{"formula": "monoclinic La2Cu2AsP", "sg": "#12", "xc": "vdW-DF-cx", "remark": "doubtful: it includes the strain energy of another functional's geometry", "formation energy referenced to the P63/mmc phases of LaCuP and LaCuAs [meV atom⁻¹]": 1.343}